First-principles data

Q: What does the Wannier-Mott model (on r2SCAN's masses and permittivity) give for silver mercury indium telluride (Ag3Hg2In3Te8) (space group P-4, #81) (remark: by the Wannier-Mott model)?
A: The theoretical excitonic binding energy entering the optical bandgap is 0.00 eV.

Q: What does r2SCAN+rVV10 give for a neutral missing bromine atom (v_Br) in lanthanum gold bromide (La4AuBr5) (space group C2/m, #12)?
A: The total magnetic moment change ΔM upon vacancy formation is 0.00 μB.

Task: estimate the r2SCAN+U result for the (1 1 2) face of magnesium nickel oxide (Mg7NiO8) (space group P4/mmm, #123).
Answer: γ_surf 3.18 J/m²

Q: What does DFT-r2SCAN give for the (11-20) beryllium surface (space group P63/mmc, #194)?
A: The γ_surf is 2.20 J/m².
Experimentally, Be (hcp, P63/mmc) has a mean surface energy of 1 J/m².

Q: What does DFT-r2SCAN give for the (3 1 0) ordered Hf0.75Zr0.25N surface (space group Pm-3m, #221)?
A: The γ_surf is 2.17 J/m².

Task: estimate the DFT-PBEsol result for Ta4MoC4 (space group I4/m).
Answer: B0 299 GPa

Q: What does DFT-r2SCAN give for ScAgZn4 intermetallic (space group F-43m, #216)?
A: The E_f is -0.19 eV per atom.

Task: estimate the DFT-r2SCAN result for Li3LaPd2 intermetallic (space group P6/mmm, #191).
Answer: mean formation energy of a set of vacancies 0.99 eV